## alpha-cristobalite SiO₂ (101) surface bearing 4.9 F per square nanometre, etch step (*O)2SiF2 + Cl(g) → (*O)SiClF2 + *O• (Cl• breaking the Si-O back bond, from the Si side; once the site has reacted with 1 HF), lateral cell area of 1.63 nm²
transition-state theory on r2SCAN+rVV10 results
remark: this method missed its lab check on barriers; semilocal DFT tends to lower or remove radicals' barriers
log10 of the rate constant of crossing the barrier in s⁻¹ (from the adsorbed state, 25 °C): -11.7
log10 of the rate constant of crossing the barrier in s⁻¹ (from the adsorbed state, 250 °C): -1.4
log10 of the rate constant of crossing the barrier in s⁻¹ (from the adsorbed state, 600 °C): 4.2

## reaction Mo(PhEt)2* → Mo(cyclo[C(CHCH3)CHCHCHCHCH])(PhEt)* + H* on Mo(321) precovered with 7.8 H per nm², 1.67 nm² cell, PhEt: ethylbenzene
r2SCAN+rVV10//rev-vdW-DF2 results
remark: the same calculation in rev-vdW-DF2 missed its lab check on clean surfaces' barriers; an adsorbate's ring lies on the surface, and has nearly left its metal
activation barrier from the adsorbed reactant: 0.55 eV

## β-Si₃N₄(0001) surface terminated with 6.0 NH₂ and 6.0 NH per nm², band of the antisymmetric N-H stretch of weakly hydrogen-bonded NH2 bonded to Si (the higher in wavenumber of 2 such; one mode per cell) at the reacting site after the step N-H* + HfI4 → N-HfI3* + HI, lateral cell size 1.5 nm²
DFT (PBEsol) results
remark: such values missed their lab check in r2SCAN+rVV10; the product may have lower forms
harmonic wavenumber: 3499 cm-1

## bare Pt(111) surface, reaction OMe* → O* + CH3* (ligand's decomposition on a metal; following MeOH → OMe* + H), 1.07 nm² slab cell
rev-vdW-DF2//r2SCAN+rVV10 results
remark: not checked against measurements; its electronic state is in doubt
reaction energy: -0.05 eV

## zincblende Al₀.₇₅Sc₀.₂₅N with 8.33% of the cations replaced by Be and 8.33% of the anions by O, zero stress, one Al₃₂Sc₁₂Be₄N₄₄O₄ special quasirandom structure (SQS)
DFT (r2SCAN) results
remark: not checked against measurements
energy relative to the wurtzite phase: 98.5 meV per formula unit

## splitting of surface-bound Al(CH₃)₂Cl into surface-bound Al(CH₃)₂ and Cl on the Al/Ir-terminated (110) face of IrAl already carrying 15.6 adsorbed iridium atoms per square nanometer, simulation cell of 1.02 nm² in the surface plane
harmonic transition-state theory on optB88-vdW//rev-vdW-DF2 results
remark: the same calculation in rev-vdW-DF2 missed its lab check on clean surfaces' barriers; a bond is so stretched that an adsorbate may be little more than its pieces; an adsorbed state may be short-lived; it may split as it lands; the barrier may be far too high, as the path may not begin at the reactant's lowest pose; may be too fast, as any rise to the separated fragments isn't counted
log10 of the forward rate constant in s⁻¹ (200 °C): 9.1
log10 of the forward rate constant in s⁻¹ (300 °C): 9.8
log10 of the forward rate constant in s⁻¹ (400 °C): 10.3

## 4H-SiC(0001)–H (one H per topmost Si) after Br substitution at 9.2 sites per nm², reaction H(surface) + HBr(g) → Br(surface) + H2(g), lateral cell area of 0.98 nm²
HSE06//r2SCAN+rVV10 results
remark: r2SCAN+rVV10 missed its lab check on metals; a rebuilt layer, which a real surface needn't reach; on the hexagonally stacked one of this polytype's two terraces
mean reaction energy (from zero up to this coverage): -0.03 eV
mean reaction energy (from 6.1 per nm² up to this coverage): 0.80 eV

## amorphous Al₂O₃ slab carrying 7.2 F atoms per nm² of surface, etch step *AlF + *O + HF(g) + H2O(g) → *AlF-F + *O-H + H2O(g) (HF splitting its H-F bond over AlF and O, with H2O as the proton's relay), site of one Al bound at the start to F at 1.78 Å plus O at 1.80, 1.88, 1.88 and 1.88 Å, in a 1.11 nm² cell
transition-state theory on rev-vdW-DF2//r2SCAN+rVV10 results
remark: not checked against measurements; a barrierless path may exist; a higher saddle may lie on the way; a lower path may exist; a surface atom is also pulled from its site; one patch of a glass that a learned potential made; one site of one small amorphous model; the products lie above the transition state; the saddle covers only a later part of the step; the surface is metastable, as it has a lower form
log10 of the rate constant of crossing the barrier in s⁻¹ (from the start of the path, 25 °C): 8.6
log10 of the rate constant of crossing the barrier in s⁻¹ (from the start of the path, 250 °C): 10.7
log10 of the rate constant of crossing the barrier in s⁻¹ (from the start of the path, 600 °C): 11.9

## N dangling bond (two Si back-bonds) carrying added F in the interface region of Si₃N₄ on polar Al₀.₂₅Ga₀.₇₅N, N-face (0001̄) Al₀.₂₅Ga₀.₇₅N/a-Si₃N₄ interface 2, 1.8 Å into the Si₃N₄
HISS results
remark: one site in one model; a metastable level in HSE06; a lower structure may be missing; a nearby site is lower; a lower state of another sort isn't counted; the carrier is trapped on other atoms nearby; the same calculation in HSE06 missed its lab check
transition level above valence band of Al0.25Ga0.75N (+1/0): 1.68 eV

## a-In–Ga–Zn–O with cation ratio In:Ga:Zn = 1:3:2, Ga atom (bonded to 4 O; 3.25 Å from the defect) at an O vacancy (charge 0; the missing O was bonded to 2 Ga and 1 Zn; nearest metals Ga at 1.7 Å, Ga at 1.7 Å, Zn at 2.8 Å, Ga at 3.2 Å and Ga at 3.3 Å)
DFT (r2SCAN) results
remark: not checked against measurements; a learned potential made the glass; with the core hole its sign may differ
initial-state Ga 1s binding-energy shift (relative to its element's mean in the defect-free film): -0.19 eV
initial-state Ga 1s binding-energy shift (relative to the same atom without the defect): 0.07 eV

## amorphous Ga-Zn mixed oxide with a molar Ga-to-Zn ratio of 5:1, O atom (bonded to 3 Ga; 3.03 Å from the defect) at interstitial H (charge -1; as a hydroxyl; nearest metals Zn at 2.5 Å, Ga at 2.5 Å, Ga at 2.6 Å, Ga at 2.6 Å and Ga at 2.8 Å)
LAK on r2SCAN geometries results
remark: such values missed their lab check; a learned potential made the glass; metals trap two of the electrons
quadrupole coupling C_Q of ¹⁷O: 4.50 MHz

## amorphous In-Ga-Zn oxide (In:Ga:Zn = 3:2:1), O atom (bonded to 2 In, 1 Ga and 1 Zn at 1.98 to 2.25 Å), defect-free, quenched sample 5
LAK on r2SCAN geometries results
remark: such values missed their lab check; a learned potential made the glass; the sign means little, as η is near 1
quadrupole coupling C_Q of ¹⁷O: -1.78 MHz

## Al(CH3)2 adsorbed on Al-terminated RuAl(100) precovered with 1.9 dmbd per nm², 1.61 nm² cell, dmbd: 2,3-dimethylbutadiene
optB88-vdW//rev-vdW-DF2 results
remark: the same calculation in rev-vdW-DF2 missed its lab check on clean surfaces; the program warned about an electronic state
formation energy (against Al(s), CH4(g) and H2(g)): 0.51 eV

## reaction of Ti(NH₂)Br₃ with NH₃ to form Ti(NH₂)₂Br₂ and HBr in the gas phase
transition-state theory with Eckart tunneling on PBE0-D3(BJ)//ωB97X-D3(BJ) results
remark: the same calculation in ωB97M-V missed its lab check on rates
log10 of the rate constant in cm³ molecule⁻¹ s⁻¹ (100 °C, high-pressure limit): -20.7
log10 of the rate constant in cm³ molecule⁻¹ s⁻¹ (200 °C, high-pressure limit): -19.3
log10 of the rate constant in cm³ molecule⁻¹ s⁻¹ (300 °C, high-pressure limit): -18.3
log10 of the rate constant in cm³ molecule⁻¹ s⁻¹ (400 °C, high-pressure limit): -17.6

## dissociation of adsorbed NH₃ into adsorbed NH₂ and H on PF₃-precovered Ir(111) (2.9 PF₃ per nm²), simulation cell of 1.03 nm² in the surface plane
harmonic transition-state theory on rev-vdW-DF2 results
remark: this method missed its lab check on clean surfaces' barriers; any barrier to entering the layer is left out
log10 of the reaction probability per collision from the gas (300 °C, if the layer doesn't block it): -2.4

## first intermediate in the aqueous cleavage of the Si-P bond of Si(OH)3-PH2 (a cluster model of phosphorus-doped silicon) by OH⁻, 3 further explicit waters, etchant at 1 mol/L, associative path; at this point: adduct
B3LYP-D4/C-PCM results
Si-P distance (bond to the leaving group): 2.296 Å